Computed values

crystal & space group & case & functional & coefficient of linear thermal expansion (CLTE) at room temperature from MD simulations using a universal machine-learning potential [×10⁻⁶ K⁻¹] \\
\hline
NaRh2AsO6 & C2/m, No. 12 & temperature: 800 & PET-MAD, by classical dynamics at 300 K & 18.1 \\